Simulation summary

Formula	Symmetry	System	Theory	Result
Be3WN4	Pnma	-	r²SCAN	bulk modulus K 181 GPa
InTi3N2	P63/mmc	(10-11)-oriented surface	r²SCAN	specific surface energy 1.7 J m-2
Ca2YAgAsBr5	R-3m	-	r2SCAN+rVV10	volume 29 Å³/atom
YInTiO5	Pnma	(210)-oriented surface	r²SCAN	specific surface energy 0.8 J m-2
Rb2GdScO4	Pbcm	-	r²SCAN	volume 16 Å³/atom
Sc4Hf3O12	R3	-	evGW0 from r2SCAN	smallest direct gap from eigenvalue self-consistent GW0 7.13 eV
Nb3Pd7Te2	P-4m2	-	r²SCAN	crystallographic density D_x 9.16 g/cm³; cohesive energy (E_coh) 4.78 eV atom⁻¹; N(E_F) 0.435 per eV per atom
YPt4Ge3	P4/mmm	-	PBEsol	crystallographic density D_x 12.88 g/cm³; formation energy with respect to competing phases 120 meV per atom; N(E_F) 0.48 per eV per atom
monoclinic aluminum niobate	-	-	r²SCAN	electronic contribution to the dielectric constant from r2SCAN 3.90
LiCoP	P-62m	-	r2SCAN+rVV10	volume 11 Å³/atom
CsCa8Ga8GeTa3Si6O42	P1	-	r2SCANh	ΔE_f -2.9 eV atom⁻¹
ScMoGe	P-62m	-	r²SCAN	volume 17 Å³/atom
Sr4Ag3As4	P63/mmc	-	r²SCAN	volume 26 Å³/atom
Ta2O5	Pnma	-	r²SCAN	bulk modulus K 146 GPa
In3GaO6	Ia-3	-	r²SCAN	self-trapped hole level depth 1.05 eV; self-trapped hole (STH) binding energy 0.35 eV
Cd3WN4	I-42m	-	r²SCAN	net spin moment 0.0 μ_B/atom